Task: estimate the HSE06 result for interstitial Sn (Sn$_{i}$) in monoclinic Sn$_{2}$TeSe$_{6}$ in C2/m, monoclinic.
Answer: transition level above valence band (+2/+1) 0.57 eV, transition level below conduction band (+2/+1) 0.03 eV, transition level above valence band (+1/0) 0.59 eV and transition level below conduction band (+1/0) 0.00 eV

Task: estimate the HSE06 result for the (001) surface of SnO2 in Pbcn (ending in O over Sn, O, O, Sn, O, O and Sn, from the bulk band edges).
Answer: electron affinity 6.0 eV
In experiments on SnO2 (P42/mnm), the electron affinity is 4.45 eV.

Q: What does r²SCAN give for a chemically disordered alloy of V$_{0.5}$Ti$_{0.5}$N in Fm$\bar{3}$m, cubic?
A: The mean sizes of spin moments in atomic spheres (V) is 1.26 μB and the mean sizes of spin moments in atomic spheres (Ti) is 0.07 μB.

Task: estimate the r²SCAN with HSE06 band edges result for a Mg vacancy (VMg) in orthorhombic magnesium selenate (MgSeO$_{4}$) in Cmcm, orthorhombic.
Answer: emission width at 300 K (electron capture at charge -1) 0.79 eV

Task: estimate the HSE06 result for the orthorhombic indium tungstate (010) surface (4 O termination above W and 2 W, from the bulk band edges).
Answer: ionization potential 11.2 eV

Q: What does r²SCAN give for La at the Hf position neighboring C at the O position (LaHf–CO) in baddeleyite-type hafnium oxide (remark: the host may rearrange around C_O–La_Hf(+5); C_O–La_Hf(+5) may not be converged; the host may rearrange around C_O(+6); C_O(+6) may not be converged)?
A: The binding energy (positive if they attract) (C_O(+6) + La_Hf(-1) → C_O–La_Hf(+5)) is 2.04 eV.

Q: What does HSE06 give for the monoclinic BaMgMnF$_{7}$ (12$\bar{1}$) surface in P2$_{1}$/c, monoclinic (4 F termination above F, from the bulk band edges)?
A: The electron affinity is 4.8 eV.

Task: estimate the HSE06 result for Al on Si's site in α-Si3N4 in P31c (site 6c at 0.09 0.83 0.29) (remark: further charges may be stable).
Answer: emission width at 300 K (electron capture at charge 0) 0.66 eV

Q: What does r²SCAN with HSE06 band edges give for Al on Zn's site in smithsonite (ZnCO3) in R-3c (remark: further charges may be stable)?
A: The unpaired electrons (charge +1) is 0.00 and the unpaired electrons (charge 0) is 1.

Q: What does r²SCAN give for a neutral Sm vacancy in SmCo2In in Pmma (Sm-rich)?
A: The unrelaxed formation energy is 2.88 eV and the change of net moment without 4f moments is 0.4 μB.

Q: What does HSE06 give for Cu-site Nd in BaCu2GeSe4 in P3121 (remark: further charges may be stable; 4f levels left out)?
A: The transition level above valence band (+2/0) is 0.96 eV, the transition level below conduction band (+2/0) is 0.71 eV, the transition level above valence band (0/-2) is 1.63 eV and the transition level below conduction band (0/-2) is 0.04 eV.

Q: What does r²SCAN+rVV10 give for the (102) surface of LaAgSb2 in P4/nmm (ending in LaAgSb over Sb)?
A: The work function is 3.9 eV.

Q: What does r²SCAN give for the rhombohedral ScHf$_{4}$N$_{5}$ (10$\bar{1}$1) surface in R$\bar{3}$m, rhombohedral (N termination above N, Hf, Hf, N and Sc)?
A: The work function is 3.7 eV.

Task: estimate the r²SCAN result for the dilute limit of Co doping in rutile-type iridium oxide (remark: it replaces Ir).
Answer: heat of solution at saturation 0.40 eV and change of volume -6.0 Å³ per solute atom

Task: estimate the HSE06 result for the tetragonal Ba$_{4}$P$_{2}$O (101) surface in I4/mmm, tetragonal (Ba termination above P, from the bulk band edges).
Answer: electron affinity 1.1 eV

Q: What does HSE06 give for P at the Te position (PTe) in zinc-blende cadmium telluride (remark: the host may rearrange around P_Te(+1))?
A: The net spin moment (charge +1) is 0 μB.

Task: estimate the r²SCAN result for a neutral Pd vacancy in D024 ZrPd3 in P63/mmc (site 6g at 0.5 0 0, Pd-rich).
Answer: defect formation energy 2.2 eV

Task: estimate the r²SCAN result for the hexagonal La$_{5}$Pb$_{3}$ (10$\bar{1}$0) surface in P6$_{3}$/mcm, hexagonal (Pb termination above La).
Answer: moment within spheres of topmost atoms (La) 0.38 μB

Task: estimate the r²SCAN+rVV10 result for the (100) surface of β-PbO in Pbcm (ending in Pb over O, from the bulk band edges).
Answer: electron affinity 2.5 eV

Task: estimate the HSE06 result for the huntite-type samarium ferroborate (11$\bar{2}$3) surface (O termination above 2 O, O and Sm, from the bulk band edges) (remark: 4f levels left out).
Answer: ionization potential 7.8 eV

Task: estimate the r²SCAN+rVV10 result for the orthorhombic CsCdAuS$_{2}$ (241) surface in Cmme, orthorhombic (S termination above Cs, from the bulk band edges).
Answer: electron affinity 2.3 eV

Q: What does r²SCAN+rVV10 give for tetragonal Pb$_{9}$TiO$_{11}$ in P4, tetragonal?
A: The calculated layer band gap is 3.32 eV and the calculated layer band gap with spin-orbit coupling is 3.21 eV.

Task: estimate the r²SCAN+rVV10 result for the (0001) face of trigonal triniobium octachloride (Nb$_{3}$Cl$_{8}$) in P$\bar{3}$m1, trigonal (3 Cl termination above Cl, from the bulk band edges).
Answer: ionization potential 4.9 eV

Task: estimate the r²SCAN+rVV10 result for the orthorhombic Mg$_{4}$Se$_{3}$S (110) surface in Pmn2$_{1}$, orthorhombic (MgSe termination above MgSe and MgSe).
Answer: calculated gap at face 3.49 eV

Q: What does r²SCAN with HSE06 band edges give for a B vacancy (VB) in alpha-neodymium metaborate (crystallographic site 4e at (0, 0.78, 0.25), synthesis conditions most favoring the defect)?
A: The formation energy with Fermi level at valence band top (charge -3) is 11.88 eV.

Q: What does r²SCAN give for the tetragonal RuPdAl$_{2}$ (100) surface in P4/mmm, tetragonal (half a layer of Al termination above RuPd)?
A: The surface energy is 2.5 J/m².

Task: estimate the HSE06 result for the (010) surface of CuCdVO4 in Cmcm (ending in 2 O over Cu, from the bulk band edges).
Answer: ionization potential 6.4 eV

Task: estimate the r²SCAN result for the hexagonal CePdTl (0001) surface in P$\bar{6}$2m, hexagonal (Pd$_{2}$Tl$_{3}$ termination above Ce$_{3}$Pd).
Answer: work function 3.9 eV

Q: What does r²SCAN give for the trigonal Pt$_{2}$In$_{3}$ (10$\bar{1}$0) surface in P$\bar{3}$m1, trigonal (half a layer of In termination above PtIn)?
A: The tensile surface stress averaged over directions is 1.3 N/m.

Task: estimate the r²SCAN+rVV10 with HSE06 band edges result for O at the F position (OF) in tetragonal BaMgBiF in P4/nmm, tetragonal (under the most favorable growth conditions for the defect).
Answer: formation energy with Fermi level at valence band top (charge 0) 2.33 eV and formation energy with Fermi level at valence band top (charge -1) 2.38 eV

Q: What does r²SCAN give for the trigonal Ti$_{9}$O$_{2}$N$_{4}$ (11$\bar{2}$3) surface in P$\bar{3}$c1, trigonal (half a layer of O$_{2}$N$_{4}$ termination above 9 Ti)?
A: The outer atoms move out from slab middle (N) is -0.26 Å and the outer atoms move out from slab middle (O) is -0.23 Å.

Task: estimate the r²SCAN+rVV10 with HSE06 band edges result for a Cu-on-Al antisite defect (CuAl) in orthorhombic CuHg$_{2}$AlTe$_{4}$ in Pmn2$_{1}$, orthorhombic.
Answer: transition level above valence band (0/-1) 0.10 eV, transition level below conduction band (0/-1) 0.92 eV, transition level above valence band (-1/-2) 0.34 eV and transition level below conduction band (-1/-2) 0.67 eV